PBE gives theta-CuGa2 [P4/mmm] (+1% uniaxial strain along [110]) a N(E) within ~0.2 eV of E_F of 0.273 states/eV per atom, a mean magnitude of the group velocity on the Fermi surface of 10.89 10⁵ m/s, an E(ε) − E(0) of 0.572 meV per atom and a uniaxial normal stress (compression negative) of 1.125 GPa.
RPBE predicts that Fe5Co4Ni [Cmmm] (+1.6% biaxial strain in the (001) plane) has a N(E) within ~0.2 eV of E_F of 0.894 states/eV per atom, a spin polarization around the Fermi energy of -70.07 % and a maximum site-projected spin moment of 2.781 Bohr magnetons.